We ran r2SCAN+D3(BJ) on InSe (C2/m) (+1.5% isotropic strain within the (100) plane) (remark: doubtful: it relaxed to a cell whose proportions differ from the given one's by over 8%; without LO-TO splitting) and found that its highest phonon wavenumber at q = 0 (without LO–TO splitting) is 221 1/cm. Experiment gives unstrained InSe (γ (3R), R3m) a highest zone-centre phonon of 225 cm⁻¹ (single crystal, A1 nonpolar mode, Raman scattering).
We ran DFT-PBEsol on LiCsS (P$\bar{6}$m2) (remark: without LO-TO splitting) and found that its highest phonon wavenumber at q = 0 (without LO–TO splitting) is 363 1/cm.
We ran DFT-r2SCAN on AlSc$_{2}$F$_{9}$ (P$\bar{3}$m1) (-1.6% isotropic strain within the (0001) plane) (remark: without LO-TO splitting) and found that its highest phonon wavenumber at q = 0 (without LO–TO splitting) is 716 1/cm.
When ZnLuMg (P$\bar{6}$2m) is calculated with DFT-PBEsol (remark: without LO-TO splitting), the highest phonon wavenumber at q = 0 (without LO–TO splitting) is 271 1/cm.
When CrTiNa$_{2}$S$_{4}$ (P2/m) (in the Na$_{2}$TiCrSe$_{4}$ lattice) is calculated with DFT-PBEsol (remark: without LO-TO splitting), the highest phonon wavenumber at q = 0 (without LO–TO splitting) is 295 1/cm.
We ran GFN1-xTB (tight binding) on Al$_{4}$InNAs$_{4}$ (R3m) (remark: without LO-TO splitting) and found that its highest phonon wavenumber at q = 0 (without LO–TO splitting) is 567 1/cm.
When Sr$_{3}$PCl$_{3}$ (Pm$\bar{3}$m) is calculated with DFT (LDA) (remark: without LO-TO splitting), the highest phonon wavenumber at q = 0 (without LO–TO splitting) is 237 1/cm.
When CuIr$_{2}$Sc$_{3}$ (P4/mmm) is calculated with DFT-PBEsol (remark: without LO-TO splitting), the highest phonon wavenumber at q = 0 (without LO–TO splitting) is 324 1/cm.
When Zn$_{3}$Hg$_{2}$CdS$_{6}$ (Pmm2) is calculated with DFT-r2SCAN (remark: without LO-TO splitting), the highest phonon wavenumber at q = 0 (without LO–TO splitting) is 314 1/cm.
When ordered Hg$_{0.5}$Mg$_{0.5}$Se$_{0.75}$Te$_{0.25}$ (P$\bar{4}$m2) is calculated with DFT (LDA) (remark: without LO-TO splitting), the highest phonon wavenumber at q = 0 (without LO–TO splitting) is 292 1/cm.
When ordered MgMnSe$_{0.5}$Te$_{1.5}$ (P$\bar{4}$m2) is calculated with DFT-r2SCAN (remark: not the ground state; without LO-TO splitting), the highest phonon wavenumber at q = 0 (without LO–TO splitting) is 295 1/cm.
We ran PET-MAD-S 1.6+D3(BJ) (machine-learned potential) on SiF$_{4}$ (I$\bar{4}$3m) (remark: without LO-TO splitting) and found that its highest phonon wavenumber at q = 0 (without LO–TO splitting) is 963 1/cm.
We ran DFT-r2SCAN on ordered Cd$_{0.75}$Zn$_{0.25}$S$_{0.75}$Te$_{0.25}$ (P3m1) (+3% isotropic strain within the (0001) plane) (remark: without LO-TO splitting) and found that its highest phonon wavenumber at q = 0 (without LO–TO splitting) is 314 1/cm.
We ran AM05 on RhTi$_{2}$ (I4/mmm) (under uniaxial strain of -3% in the [001] direction) (remark: without LO-TO splitting) and found that its highest phonon wavenumber at q = 0 (without LO–TO splitting) is 351 1/cm.
When ZrBa$_{6}$O$_{8}$ (Fm$\bar{3}$m) is calculated with DFT-PBEsol (remark: without LO-TO splitting), the highest phonon wavenumber at q = 0 (without LO–TO splitting) is 538 1/cm.
We ran PET-MAD-S 1.6 (machine-learned potential) on AlGaHf (Pmma) (remark: without LO-TO splitting) and found that its highest phonon wavenumber at q = 0 (without LO–TO splitting) is 408 1/cm.